Computed values

La₇Ni₃ (P6₃mc, no. 186), r2SCAN-relaxed structure
functional: DFT-HSE06
mean Fermi velocity vF: 2.51 ×10⁵ m/s

YRe₄Si₂ (P4₂/mnm, no. 136), r2SCAN-relaxed structure
functional: DFT-PBEsol
mean Fermi velocity vF: 4.33 ×10⁵ m/s

Sr3Al2Sn2 (Immm), r2SCAN structure, axes a < b < c
functional: DFT-PBEsol
mean Fermi velocity vF: 4.84 ×10⁵ m/s

MgRh₆P₄ (P6̄m2, no. 187), r2SCAN-relaxed structure
functional: DFT-r2SCAN
mean Fermi velocity vF: 3.33 ×10⁵ m/s

YRhSi (Pnma, no. 62), structure optimized with r2SCAN, axes chosen so that c > a > b
functional: r²SCAN with spin–orbit coupling
mean Fermi velocity vF: 3.94 ×10⁵ m/s

AuTlSb (Pna2₁, no. 33), r2SCAN-relaxed structure, c < a < b
functional: r²SCAN with spin–orbit coupling
remark: without dispersion, so weakly bound layers or chains may lie too far apart
mean Fermi velocity vF: 4.81 ×10⁵ m/s

Ta₂V₃Si (P6₃/mmc, no. 194), r2SCAN-relaxed structure
functional: DFT-r2SCAN
mean Fermi velocity vF: 2.96 ×10⁵ m/s

Hf₄CuSi₄ (C2/m, no. 12), r2SCAN-relaxed structure, b < c < a
functional: DFT-r2SCAN
mean Fermi velocity vF: 4.91 ×10⁵ m/s

Hf2Pd2In (P4/mbm), r2SCAN structure
functional: r²SCAN with spin–orbit coupling
mean Fermi velocity vF: 5.15 ×10⁵ m/s

ScIr₃B (Pm3̄m, no. 221), r2SCAN-relaxed structure
functional: DFT-HSE06
mean Fermi velocity vF: 5.25 ×10⁵ m/s

Ba₄Bi₃ (I4̄3d, no. 220), r2SCAN-relaxed structure
functional: DFT-r2SCAN
remark: without dispersion, so weakly bound layers or chains may lie too far apart
mean Fermi velocity vF: 2.14 ×10⁵ m/s

Ta2Be17 (R-3m), r2SCAN structure
functional: r²SCAN with spin–orbit coupling
mean Fermi velocity vF: 6.16 ×10⁵ m/s